DFT results

According to DFT-PBEsol, Ta2WN3 in No. 189 has a bulk elastic modulus of 338 GPa.
At the PET-OMAD-S (machine-learned potential) level, fcc Cu shows a bulk elastic modulus of 152 GPa. Measurements on it find a bulk modulus of 140 GPa (fcc).